Calculated properties

amorphous In-Ga-Zn-O (In:Ga:Zn = 4:1:1), O atom (bonded to 2 In and 1 Ga; 2.71 Å from the defect) at an O vacancy holding two H (charge +2; as one H on metal and a hydroxyl; the missing O was bonded to 4 In; nearest metals In at 2.1 Å, In at 2.3 Å, In at 2.5 Å, In at 2.6 Å and Ga at 3.3 Å) / HSE06 on r2SCAN geometries (remark: such values missed their lab check; a learned potential made the glass) / quadrupole coupling C_Q of ¹⁷O 5.14 MHz
alpha-Al2O3 (space group R-3c), C on O's site next to Si on Al's site, charge 0, C1 symmetry, local vibrational mode: the only one, mainly a stretch of Si-C / PBEsol at r2SCAN's lattice (remark: its lab check passed, but had no case like this) / harmonic wavenumber 996 cm-1
the reaction RhO2* → RhO* + O* on Rh(100) / rev-vdW-DF2 (remark: this method missed its lab check) / activation barrier from the adsorbed reactant 0.48 eV
polar orthorhombic (Pca21) Hf0.5Zr0.5O2 with Tm on 12.5% of the cation sites and compensating vacancies on 3.12% of the O sites, zero external stress, one Hf14Zr14Tm4O62 SQS supercell, one domain, index 1 for the long axis and 3 for the polar axis, pointing along P relative to fluorite / LDA (remark: not checked against measurements) / piezoelectric constant d31 4.8 pm/V / piezoelectric constant d32 -3.9 pm/V / piezoelectric constant d15 5.0 pm/V / piezoelectric constant d24 14.7 pm/V
2L GaSe (parallel, AbbA BccB → AbbA CaaC midpoint), ε_xx = ε_yy = +4%, atomic planes listed from the bottom, A/B/C for anions and a/b/c for cations / optB86b-vdW (remark: not checked against measurements; sensitive to the choice of valence shells) / energy relative to AbbA BccB stacking 18.96 meV per unit cell / interlayer spacing between the facing atomic planes 3.259 Å
clean Al(111), ordered monolayer of the phosphonic acid C11H26NO3P (R-PO(OH)2 → RPO3H* + ½ H2, R = 11-aminoundecyl), grafting density 4.84 molecules/nm², 1 per simulation cell / BEEF-vdW on rev-vdW-DF2 geometries (remark: this kind of calculation missed its lab check; such changes were mostly too negative; a thicker slab binds a little more weakly) / change in work function on coating -2.13 eV
hydroxylated (-111) surface of monoclinic HfO2 with 2.3 terminal OH/nm² and 2.3 bridging OH/nm², band of the symmetric Ru-C stretch of CH bonded to two C and Ru (one mode per cell) at the reacting site after the step O-H* + RuCp2 → O-Ru(C5H5)* + CpH, cell covering 1.3 square nanometres / PBEsol (remark: not checked against measurements; the product may have lower forms) / infrared intensity (per cell, field normal to the surface) 2.5 km/mol
Ga7AlAs8 (space group #216), Ir-on-Al substitution, ordered alloy / r2SCAN (remark: the spin is unsure; a lower state may be missing) / unpaired electrons (charge +1) 1 / unpaired electrons (charge 0) 0.0 / local moment on the Ir atom (charge +1, in its PAW sphere) 0.41 μB
aqueous [Cr(C2H3N3)2(H2O)4]³⁺ ion, octahedral, quartet, ligand bound by 2 ring N, protonated at ring N ×2; ligand, in any protonation state: 1,2,4-triazole / ωB97M-V/SMD//B3LYP-D4 with no outer waters / Wiberg bond order from Cr to the ligand's ring N 0.43 / lowest Wiberg bond order from Cr to water 0.32 / highest Wiberg bond order from Cr to water 0.36
alpha-Ga2O3 (space group R-3c), Mn on Ga's site, charge +1, 3 unpaired electrons, no free-carrier scattering, 1e20 defects/cm³ / PBEsol (partly with r2SCAN force constants) + T-matrix and Boltzmann transport (remark: the same calculation in r2SCAN missed its lab check on dopants that give free carriers; the defect's scattering is probably a little low; leaves out scattering by the defect's spin or reorientation) / mean phonon-defect scattering rate (1.5 THz) 0.34 ns⁻¹ / mean phonon-defect scattering rate (2 THz) 1.3 ns⁻¹ / mean phonon-defect scattering rate (3 THz) 13 ns⁻¹ / mean phonon-defect scattering rate (4 THz) 36 ns⁻¹ / mean phonon-defect scattering rate (6 THz) 35 ns⁻¹ / mean phonon-defect scattering rate (8 THz) 63 ns⁻¹
amorphous gallium zinc oxide with an atomic Ga:Zn ratio of 2:1, Ga atom (bonded to 4 O at 1.86 to 1.90 Å), defect-free, melt-quenched sample 8 / r2SCAN with semicore states (remark: such values missed their lab check; a learned potential made the glass) / quadrupole coupling C_Q of ⁷¹Ga 19.7 MHz
gaseous MoCl, name: molybdenum monochloride / G0W0@ωB97X-D3(BJ)//ωB97X-D3(BJ) (remark: not checked against measurements) / binding energy of occupied level 7 (counted from the highest, with levels of like energy grouped) 12.0 eV / binding energy of occupied level 8 (counted from the highest, with levels of like energy grouped) 23.3 eV
rhombohedral perovskite LaAlO3, missing La atom, μ_tot(q = -1) = 2 μB, μ_tot(q = -2) = 1 μB / HISS (remark: such values missed their lab check) / effective phonon energy (charge -1, along the -1/-2 configuration coordinate) 24 meV / relaxation energy (charge -2, from the geometry of charge -1) 1.55 eV / Huang Rhys factor (charge -2, from the geometry of charge -1) 50 / effective phonon energy (charge -2, along the -1/-2 configuration coordinate) 26 meV / emission width at 0 K (electron capture at charge -1) 0.55 eV
aqueous [CeF3(H2O)4], distorted pentagonal bipyramidal, doublet / B3LYP-D4/C-PCM with no outer waters / highest harmonic wavenumber 3846 cm-1
diamond cubic Si, interstitial Mn atom paired with a substitutional Ga dopant, charge +1, spin 5/2, about C3v symmetry, nucleus: Si with 4 Si at 2.35 to 2.36 Å, 4.62 Å from the atom with the most spin, mean of 3 alike / DD-PBE0 on HSE06 geometries (remark: the isotropic part lacks core polarization) / isotropic ²⁹Si hyperfine coupling a -1.82 MHz / axial ²⁹Si hyperfine coupling b (A∥ = a + 2b) -0.29 MHz
osbornite (TiN), vacancy-mediated vanadium diffusion on the Ti sublattice, path: the lowest for long-range travel / RPBE (remark: a rival form or path lies close; not checked against measurements) / migration volume (positive if pressure raises the barrier) 7.2 Å³ / slope of the migration barrier with tensile biaxial strain in the (001) plane (minimum over orientations) -254 meV/% / slope of the migration barrier with tensile biaxial strain in the (001) plane (maximum over orientations) -145 meV/% / slope of the migration barrier with tensile strain under uniaxial stress along [100] (minimum over orientations) -103 meV/% / slope of the migration barrier with tensile strain under uniaxial stress along [100] (maximum over orientations) -15 meV/%
a free-standing (001) film of 6 cation layers cut from polar orthorhombic (Pca21) ZrO2, polar axis c, 1×2 cell, with 2 × (OH⁻ added on the positive face and H⁺ added on the negative face), doped with 2 Ga for Zr and 1 O vacancy per 53 Å² cell, dopants in the outermost cation layer at the polarization's negative face / r2SCAN+rVV10 (remark: not checked against measurements) / solution energy (taking up β-Ga2O3 and giving off monoclinic ZrO2) 0.023 eV per Ga
clean (10-10) facet of AlN, ordered monolayer of the carboxylic acid C12H22O2 (R-COOH → RCOO* + H*, R = undec-10-enyl, H* on a surface anion), grafting density 3.24 molecules/nm², 1 per simulation cell / BEEF-vdW on rev-vdW-DF2 geometries (remark: this kind of calculation missed its lab check; such changes were mostly too negative) / change in work function on coating (the step in the vacuum level, with no band bending) -1.18 eV
a shorted capacitor of tetragonal (P4mm) PbTiO3 (001) on SrO-ended SrRuO3(001) and under SrO-ended SrVO3(001), 17 cation planes thick, ending in TiO2, cubic perovskite SrRuO3 and cubic perovskite SrVO3 strained to fit the film, abrupt single-domain model, polarized away from the top interface / PBEsol on r2SCAN+rVV10 geometries (remark: the same calculation in HSE06 missed its lab check; carriers spilled into the film in r2SCAN+rVV10, so barriers and fields reflect a pinned band edge, not the interface) / electron barrier (interface that the polarization points away from) 0.77 eV / electron barrier (interface that the polarization points toward) -0.29 eV / hole barrier (interface that the polarization points away from) 0.84 eV / hole barrier (interface that the polarization points toward) 1.90 eV
amorphous In-Ga-Zn-O (In:Ga:Zn = 1:2:1), Zn atom (bonded to 5 O at 1.88 to 2.36 Å), defect-free, melt-quenched sample 7 / r2SCAN with semicore states (remark: such values missed their lab check; a learned potential made the glass) / quadrupole coupling C_Q of ⁶⁷Zn -21.6 MHz
monoclinic ZrO2 (space group P21/c), La on Zr's site next to interstitial H, charge +1, spin 1/2, about C1 symmetry, nucleus: Zr with 7 O at 2.03 to 2.32 Å, 3.95 Å from the atom with the most spin / r2SCAN on HSE06 geometries (remark: a lower, rearranged state exists) / quadrupole coupling eQVzz/h of ⁹¹Zr 24.2 MHz / net spin on the atom (in its Voronoi cell) 0.005 electrons
Co at the coincidence interface of Mo(110) with N-terminated WC-type TaN(0001), most stable site, one solute atom per 1.05 nm², matched at 15:14 surface cells, rotated by 0.4°, TaN strained by 1.4% and -0.7% / r2SCAN (remark: an idealized interface, with no sites tried inside the TaN) / shortest Co-Mo distance from the solute 2.61 Å / Bader charge of the Co solute -0.33 e / Hirshfeld magnetic moment of the Co solute 1.80 μB / Voronoi volume of the Co solute 15.4 Å³
H diffusion along the coincidence interface of Cu(111) with N-terminated WC-type TaN(0001), matched at 4:3 surface cells, rotated by 30°, TaN strained by -0.6% and -0.6% / r2SCAN (remark: this method missed its lab check; an idealized interface) / segregation energy from its most stable site in bulk Cu (negative if bound) -0.56 eV
Pca2_1 Hf0.5Zr0.5O2(111) ferroelectric capacitor with Rh(111) electrodes under short-circuit boundary conditions, 6 cation planes thick, ordered alloy, fcc Rh strained to fit the film, abrupt single-domain model, polarization counted from cubic fluorite, with 1/2 N added for each outermost cation at its top interface, polarized away from the top interface / PBEsol on r2SCAN+rVV10 geometries (remark: not checked against measurements) / out-of-plane electric field in the film (negative if it opposes the polarization) -2.9 MV/cm
single Zn atom adsorbed on the pristine β-Si3N4(0001) surface / HSE06//r2SCAN+rVV10 (remark: the same calculation in r2SCAN+rVV10 missed its lab check on barriers; the adatom is metastable, as it's lower once it enters or rearranges the surface; it may sink or react before it hops; it lies within the top layers, so is no ordinary adatom; assumes that the spin changes freely along the path; the surface is metastable, as it has a lower form) / hopping diffusion barrier in the easiest direction 1.545 eV
the transition state of the gas-phase protolysis SiH(N(CH3)2)3 + N2H4 → SiH(N(CH3)2)2(NHNH2) + HN(CH3)2, singlet path / ωB97X-D3(BJ) / magnitude of the imaginary frequency 1309 cm-1 / total Hirshfeld charge on the first reactant's atoms 0.00 e
gas-phase abstraction Ti(CH3)2Cp2 + OH → Ti(CH2)(CH3)Cp2 + H2O / r2SCAN-D4//ωB97X-D3(BJ) (remark: the same calculation in ωB97M-V missed its lab check on transition metals' reaction enthalpies) / reaction enthalpy at 298 K -93.3 kJ/mol
the reaction Co(CO)4* + O* → Co(CO)3* + CO2* on Co(0001) / RPBE//rev-vdW-DF2 (remark: a ligand is bound by another atom than usual; a lower path, on which other bonds change too, may exist; only an estimate, as no saddle converged) / activation barrier from the separately adsorbed reactants 1.94 eV
zincblende GaSb, Pd-on-Ga substitution / HSE06 (remark: an unsure finite-size correction; may be too deep) / zero phonon line (electron capture at charge 0) 0.60 eV / relaxation energy (electron capture at charge 0) 0.18 eV / mean phonon energy (electron capture at charge 0) 16 meV / lower bound on the Huang Rhys factor (electron capture at charge 0) 11.3 / classical barrier to nonradiative capture (electron capture at charge 0) 0.26 eV / emission peak if radiative (electron capture at charge 0) 0.43 eV
rutile GeO2, Y-on-Ge substitution, μ_tot(q = 0) = 1 μB, μ_tot(q = -1) = 0 μB / HSE06 + one-dimensional multiphonon theory (remark: from an extrapolated curve; near or past the s-wave limit, so it only shows fast capture; such values missed their lab check badly, and real capture can be far faster) / direct multiphonon capture cross-section at 300 K (hole capture at charge -1) 5.3e-14 cm² / direct multiphonon capture cross-section at 150 K (hole capture at charge -1) 2.6e-14 cm² / direct multiphonon capture cross-section at 450 K (hole capture at charge -1) 7.8e-14 cm² / direct multiphonon capture coefficient at 300 K (hole capture at charge -1) 5.4e-07 cm³/s / activation energy of the capture cross-section near 300 K (hole capture at charge -1) 0.03 eV
Nb adatom on a free-standing 1T-PtSe2 monolayer with a nearest-neighbour Se divacancy across the layer, one vacancy in the top and one in the bottom face / r2SCAN+rVV10 (remark: this method missed its lab check; may not be converged) / energy relative to the free atom (at the transition state for passing through) -6.00 eV / energy relative to bulk Nb (at the transition state for passing through) 0.76 eV
alpha-Ge, substitutional Li dopant, -1 charge state with 2 unpaired e⁻ / r2SCAN + T-matrix (remark: not checked against measurements; leaves out scattering by the defect's spin or reorientation; rough, as its electronic state depends on the k-points; rough, as an atom is too loosely held to be harmonic) / lowest resonant phonon-scattering frequency (sharp or broad, from the scattering phase shifts) 1.4 THz